Compound & Symmetry & Case & Theory & Conduction band minimum below the vacuum level [eV] \\
\hline
GePtS2Se2 & #10 & two-dimensional crystal, 2-layer stack & r2SCAN+rVV10 & 4.94 \\
Al2GaAs3 & - & (100) slab, roughly 8 Å in thickness, a {110} face of the cubic parent, outermost arsenic substituted with antimony & HSE06@PBE & 3.77 \\
GaInS3 & #161 & (11-20)-oriented surface, 12.7 Å thick layer & r²SCAN & 5.10 \\
AlIn2Sb3 & #119 & (100)-oriented surface, 9.1 Å thick layer & HSE06@PBE & 3.65 \\
Sc3C2F & #164 & (11-20)-oriented surface, 8.3 Å thick layer & vdW-DF2 & 2.60 \\
4H-germanium & - & (0001)-oriented surface, H-capped slab of thickness 19.7 Å & HSE06 & 3.76 \\
SnGeSi & #12 & (100)-oriented surface, H-capped slab of thickness 18.6 Å & LDA & 4.28 \\
1T-platinum(IV) selenide & #164 & two-dimensional crystal, 2-layer stack & PBE+D3(BJ) & 4.57 \\